Simulation summary

Within r2SCAN+rVV10, SO₂ on Si(100)-(2×1) with each dimer atom capped by a single H (intact molecule, surface coverage 0.85 nm^-2) (remark: not checked against measurements; at best metastable, as a reacted form is lower in r2SCAN+rVV10) is found to have an adsorption energy (negative if bound) of -0.25 eV.
HfPdSi (space group Pnma) (r2SCAN structure, axes b < a < c) was studied in r2SCAN meta-GGA (remark: its Fermi surface is small, so slight doping could change this greatly), where its product ρλ of resistivity and mean free path (constant mean free path, along a) equals 179 ×10⁻¹⁶ Ω m², its product ρλ of resistivity and mean free path (constant mean free path, along b) equals 123 ×10⁻¹⁶ Ω m², its product ρλ of resistivity and mean free path (constant mean free path, along c) equals 227 ×10⁻¹⁶ Ω m² and its product ρλ of resistivity and mean free path (constant mean free path, from the conductivity's mean over directions) equals 165 ×10⁻¹⁶ Ω m².
Within B2GP-PLYP-D3(BJ)//ωB97X-D3(BJ), gaseous EtPO3H2 (name: ethylphosphonic acid) is found to have a vertical ionization energy of 10.94 eV.
Within HSE06-D3(BJ)//r2SCAN+rVV10, the reaction Ge2H6 → GeH3* + GeH3* on clean Ge(100)-p(2×2) with buckled dimers (cell footprint 1.28 nm²) (remark: not checked against measurements; other bonds change too) is found to have a reaction energy (from the separated reactants to the adsorbed products) of -0.68 eV.
Within PBEsol + transition-state theory with r2SCAN vibrations, Pt on Si's site paired with one Si vacancy in Pt₂Si (diplatinum silicide) (space group I4/mmm) (remark: the same calculation in r2SCAN missed its lab check on diffusion in compounds; a lower path may exist) is found to have a log10 of the defect's own diffusion coefficient in cm²/s at 300 °C (along c) of -24.3.
Within DFT (PBEsol), Hf₀.₅Zr₀.₅O₂:Si (18.8 cat%) in the monoclinic P21/c phase (zero pressure, one Hf₁₃Zr₁₃Si₆O₆₄ SQS) is found to have a mean static permittivity (at fixed strain) of 18.6, a lowest principal static permittivity (at fixed strain) of 16.7, a middle principal static permittivity (at fixed strain) of 18.7 and a highest principal static permittivity (at fixed strain) of 20.2.
the splitting of the silicon model compound SiH₂(OH)-SiH₃ at the Si-Si bond by the F⁻ anion in water (explicit solvation by 3 further H2O, 1 mol dm⁻³ etchant, by an associative mechanism) was studied in ωB97M-V/C-PCM//B3LYP-D4 (remark: this method missed its lab check), where its Gibbs energy barrier at 25 °C (largest rise from the reactants or any minimum reached first) equals 41.5 kJ/mol and its log10 of the Eyring rate per bond in s⁻¹ (25 °C, 1 mol/L of etchant) equals 5.5.
Within r2SCAN+rVV10//rev-vdW-DF2, SiH4 adsorbed on Si-terminated tetragonal MoSi2(112) precovered with 4.0 N(CH3)2 per nm² (1.24 nm² cell) (remark: the same calculation in rev-vdW-DF2 missed its lab check on clean surfaces) is found to have an adsorption energy (negative if bound) of -0.25 eV and a change in adsorption energy from the clean surface (positive if weaker) of -0.03 eV.
Within r2SCAN+rVV10, the ligand transfer F* + SiCl2(CH3)2 → Cl* + SiFCl(CH3)2, which hands Cl to a top Y atom (originally bonded to 8 F) on YF3(010) (1.66 nm² cell) (remark: the saddle covers only a later part of the step) is found to have a Cl-Y distance at the transition state (a bond that the reaction forms) of 2.61 Å, a Si-F distance at the transition state (a bond that the reaction forms) of 1.70 Å, a Si-Cl distance at the transition state (a bond that the reaction breaks) of 2.88 Å, a F-Y distance at the transition state (a bond that the reaction breaks, shorter of two) of 2.35 Å, a F-Y distance at the transition state (a bond that the reaction breaks, longer of two) of 2.84 Å and a lower bound on the transition state's imaginary frequency of 29 cm-1.
Within RPBE//rev-vdW-DF2, CH₃NH₂_ads → CH₂NH₂_ads + H_ads on silicon-terminated TaSi₂(10-12) is found to have an activation barrier from the adsorbed reactant of 1.65 eV and an energy of the transition state relative to the gas-phase reactant of 1.23 eV.
the gas-phase reaction W(CF3)Cl5 → WCl5 + CF3 was studied in a collision-limit estimate on ωB97M-V//PBE0-D3(BJ) (remark: not checked against measurements; spin-orbit coupling is treated only roughly; at the collision or kT/h limit), where its log10 of an upper bound on the high-pressure rate constant in s⁻¹ (400 °C) equals 13.1.
Within harmonic transition-state theory on rev-vdW-DF2, the reaction CH2C(CH)CH2* + O* → CH2C(C)CH2* + OH* on Ru(0001) (remark: this method missed its lab check on barriers) is found to have a log10 of the forward rate constant in s⁻¹ (200 °C, per site at unit coverages) of -1.3, a log10 of the forward rate constant in s⁻¹ (300 °C, per site at unit coverages) of 1.3, a log10 of the forward rate constant in s⁻¹ (400 °C, per site at unit coverages) of 3.1 and a log10 of the backward rate constant in s⁻¹ (300 °C, per site at unit coverages) of 4.5.
Within r2SCAN-D4//ωB97X-D3(BJ), the gas-phase ion-pair formation e⁻ + WCp2H → WCp2⁺ + H⁻ + e⁻ (remark: not checked against measurements) is found to have a thermochemical threshold energy at 0 K of 8.16 eV.
N-decorated O vacancy near the interface of amorphous Al₂O₃ on amorphous InGaZnO₄ (a-Al₂O₃ side of interface 2, d = 0.4 Å) was studied in r2SCAN meta-GGA (remark: one site in one model; a metastable level in HSE06; the same calculation in HSE06 missed its lab check), where its transition level above valence band of amorphous InGaZnO4 (0/-1) equals 0.95 eV.
Within a collision-limit estimate on ωB97M-V//PBE0-D3(BJ) with Lindemann falloff, the gas-phase reaction N2 → 2 N (remark: not checked against measurements; unsure, as CCSD(T) disagrees) is found to have a log10 of an upper bound on the rate constant in s⁻¹ (300 °C, in 100 Pa of N2) of -79.8.
A free-standing 2.9 nm thick (110) film of Mo (molybdenum) (space group Im-3m) (number of atomic layers N = 13) was studied in r2SCAN meta-GGA, where its relaxed interlayer spacing (layers 1 and 2 from the top) equals 2.124 Å, its relaxed interlayer spacing (layers 2 and 3 from the top) equals 2.243 Å and its relaxed interlayer spacing (layers 3 and 4 from the top) equals 2.232 Å.
The reaction OH* + nPrCOOH → C4H7O2* + H2O (nPrCOOH = butanoic acid) on SiOCH model surface of methylated a-SiO₂ (2.8 Si-CH₃/nm², 1.4 OH/nm²) (cell footprint 1.45 nm²) was studied in ωB97M-V//r2SCAN+rVV10 (remark: not checked against measurements; one patch of a glass that a learned potential made; the slab may have a lower form), where its reaction energy (from the separated reactants to the adsorbed products) equals -0.49 eV, its reaction energy (from the separated reactants to the separated products) equals -0.13 eV and its desorption energy of the gaseous product equals 0.37 eV.
An In atom (neighbours O at 2.08, 2.10, 2.14, 2.16 and 2.25 Å; nearest metal In at 3.16 Å; 2.79 Å from the defect) at interstitial H (charge +1; as a hydroxyl; nearest metals Zn at 2.4 Å, In at 2.8 Å, Zn at 2.8 Å, Zn at 2.8 Å and In at 2.9 Å) in non-crystalline In-Zn oxide of metal composition In:Zn = 1:5 was studied in LAK ΔSCF on r2SCAN geometries (remark: not checked against measurements; a learned potential made the glass; includes a lasting rearrangement of the glass; without the cell's charged background, about 0.2 eV higher per unit of positive charge), where its core-level In 3d binding-energy shift (relative to its element's mean in the defect-free film) equals -0.06 eV.
Within LAK on r2SCAN geometries, a Ga atom (neighbours O at 1.88, 1.89, 1.97 and 2.02 Å; H at 1.68 Å; nearest metal Ga at 2.96 Å; 1.68 Å from the defect) at an O vacancy holding two H (charge +1; as two H on metals; the missing O was bonded to 1 In and 3 Ga; nearest metals Ga at 2.1 Å, Ga at 2.3 Å, In at 2.3 Å, Ga at 2.9 Å and In at 3.6 Å) in non-crystalline In-Ga oxide of metal composition In:Ga = 1:5 (remark: a learned potential made the glass; the structure isn't a minimum in HSE06; the isotropic part lacks core polarization; this form is never the stable one in HSE06) is found to have an isotropic ⁶⁹Ga hyperfine coupling of 28.1 MHz, a principal ⁶⁹Ga hyperfine value (smallest in size) of 23.6 MHz, a principal ⁶⁹Ga hyperfine value (middle in size) of 25.6 MHz and a principal ⁶⁹Ga hyperfine value (largest in size) of 35.0 MHz.
Within DFT (PBEsol), solute Mn at the Mo(110)/bcc-Ta(110) CSL heterointerface (one solute atom per 0.63 nm², with Ta strained 1.1% and 1.1% to fit a 9:8 surface-cell match at 19.5° rotation) (remark: not checked against measurements; an idealized interface, with no sites tried inside the Ta; an atom of the conductor has entered the other material) is found to have a segregation energy from a substitutional site in bulk Mo (negative if bound) (most stable site) of -0.78 eV.
Mo in an interstitial position (Moᵢ) in baddeleyite-type hafnia (total spin moment of 1 μB in the -3 charge state and 0 μB in the -4 charge state) was studied in HSE06 hybrid DFT (remark: one charge is never the lowest (negative U); such energies were too low in their lab check), where its vertical photoionization energy (electron release from charge -4) equals 1.10 eV.
Within scalar-relativistic r2SCAN, an isolated neutral Co–Rb atom pair (different orbitals for different spins, lowest state found) is found to have a net number of unpaired spins (0.25 Å apart) of 2, a net number of unpaired spins (0.3 Å apart) of 2, a net number of unpaired spins (0.35 Å apart) of 0.00, a net number of unpaired spins (0.4 Å apart) of 4, a net number of unpaired spins (0.45 Å apart) of 4 and a net number of unpaired spins (0.5 Å apart) of 2.
the aqueous oxidation of the Si-Si bond of SiHF2-SiH3 (a cluster model of silicon) by peracetic acid (3 further explicit waters, etchant at 1 mol/L, multistep oxidation) was studied in r2SCAN-D4/SMD//B3LYP-D4 (remark: this method missed its lab check), where its Gibbs energy barrier at 25 °C (largest rise from the reactants or any minimum reached first) equals 22.6 kJ/mol and its log10 of the Eyring rate per bond in s⁻¹ (25 °C, 1 mol/L of etchant) equals 8.8.
the reaction Co(iPr-amd)* → Co(CH3CH(CH2)NC(CH3)NCH(CH3)CH3)* + H* on Co/Si-terminated CoSi(100) (iPr-amd: N,N'-diisopropylacetamidinate) was studied in harmonic transition-state theory on rev-vdW-DF2 (remark: this method missed its lab check on barriers), where its log10 of the forward rate constant in s⁻¹ (200 °C) equals 4.5, its log10 of the forward rate constant in s⁻¹ (300 °C) equals 6.1, its log10 of the forward rate constant in s⁻¹ (400 °C) equals 7.2 and its log10 of the backward rate constant in s⁻¹ (300 °C, per site at unit coverages) equals 5.4.